fluorinated β-Ga₂O₃(010) with 11.6×10¹⁴ F/cm², reaction Ga* + 3 F* + 2 CH4(g) → Ga vacancy + GaF(CH3)2(g) + 2 HF(g) at a top Ga atom (originally bonded to 3 F and 2 O), periodic surface cell, 1.37 nm² in area by rev-vdW-DF2//r2SCAN+rVV10 (remark: r2SCAN+rVV10 missed its lab check on which materials etch; the surface is metastable, as it has a lower form) => overall reaction energy per atom removed 5.46 eV
bulk ZnF2 (space group P42/mnm), etch reaction ZnF2(s) + HCl(g) → ZnFCl(g) + HF(g) by RPBE//r2SCAN+rVV10 (remark: only r2SCAN+rVV10 has a lab check's verdict) => overall reaction energy per atom removed 0.65 eV
β-ZrF4(100), reaction Zr* + 4 F* + 3 SiBr4(g) → Zr vacancy + ZrFBr3(g) + 3 SiFBr3(g) at a top Zr atom (originally bonded to 6 F), 1.54 nm² cell by rev-vdW-DF2//r2SCAN+rVV10 (remark: r2SCAN+rVV10 missed its lab check on which materials etch) => overall reaction energy per atom removed 1.78 eV
SnF₄ surface with (001) orientation, reaction Sn* + 4 F* + 3 HCl(g) → Sn vacancy + SnFCl3(g) + 3 HF(g) at a top Sn atom (originally bonded to 6 F), periodic surface cell, 1.65 nm² in area by ωB97M-V//r2SCAN+rVV10 (remark: r2SCAN+rVV10 missed its lab check on which materials etch) => overall reaction energy per atom removed 3.08 eV